Simulation summary

With HSE06//r2SCAN+rVV10, we obtain for the removal of one surface atom as SiBr(g) on Si(111) with top-site H termination (one H per top Si atom) and 0.9 Br per nm² substituted for H (A = 1.15 nm² per surface cell) (remark: not checked against measurements; an upper bound) an E_rem, lowest value among the sites found, any ligands sourced from the surface of 6.29 eV.